Calculated properties

Compound & Space group & Theory & Result \\
\hline
LiOsO3 & R-3c & r2SCAN shifted to the HSE06 gap & n(E ⊥ c) at 589 nm 5.73; refractive index n_c at 589 nm 6.47 \\
Be2Am2GeO7 & P-421m & r2SCAN meta-GGA & shortest Be–O distance 1.57 Å; shortest Ge–O distance 1.75 Å; shortest Am–O distance 2.34 Å \\
Mg2ZrCu9 & R-3m & r2SCAN meta-GGA & spectral width of the hyperbolic regime 0.00 eV; avg. Im ε_inter for λ from 800 to 2500 nm 58 \\
KIBr & I4/mmm & r2SCAN+rVV10 & cell volume per atom 39.1 Å^3/atom \\
Cu6Zn2Al & C2/m & r2SCAN meta-GGA & shortest Cu–Zn distance 2.49 Å; smallest copper–copper separation d_min 2.50 Å; shortest Cu–Al distance 2.56 Å \\
Ti2NbP & Pnma & r2SCAN meta-GGA & Nb quadrupolar coupling constant C_Q (absolute value) 20.4 MHz; position of the highest-frequency peak in the niobium NQR spectrum 3.38 MHz; electric field gradient (EFG) V_zz at phosphorus nuclei 1.64 ×10²¹ V/m²; asymmetry parameter of the electric field gradient at P 0.26 \\
Rb2LiGdI6 & Fm-3m & r2SCAN+rVV10 & calculated direct gap E_g^dir 2.52 eV; calculated band gap including spin-orbit coupling 2.16 eV \\
MnP4O11 & P21/c & r2SCAN+U & effective density of states at the valence band edge at 300 K 1.2e+21 per cm³; separation of the two highest valence bands in the VBM spin channel 0.00 eV; energy distance to the opposite-spin VBM 1.77 eV \\
SrMgP2O7 & P21/c & r2SCAN meta-GGA & ratio of bulk modulus to shear modulus 1.59; speed of sound (longitudinal) 6.08 km s⁻¹; transverse wave speed c_T 3.56 km s⁻¹; average sound speed v_avg 3.95 km s⁻¹; θ_D 503 K; κ_L,min 1.3 W/m·K \\
Zr2Sb & P-62m & r2SCAN meta-GGA & free-carrier plasma frequency 2.01 eV; root-mean-square Fermi velocity 1.80 ×10⁵ m/s; bulk resistivity × electron mean free path 26.2 ×10⁻¹⁶ Ω m²; minimum plasma frequency 1.82 eV; highest plasma frequency ω_p in any direction 2.10 eV; ρ_0λ along the best axis 25.8 ×10⁻¹⁶ Ω m² \\
ZrFeIr & Imma & r2SCAN meta-GGA & 44 component of the elastic stiffness tensor in Voigt notation 105 GPa; 55 component of the elastic stiffness tensor in Voigt notation 94.6 GPa; 66 component of the elastic stiffness tensor in Voigt notation 71.4 GPa \\
Hf2Ni3CuGa2 & P3m1 & r2SCAN meta-GGA & Fermi-level density of states g(E_F) in the presence of SOC 0.29 per eV per atom \\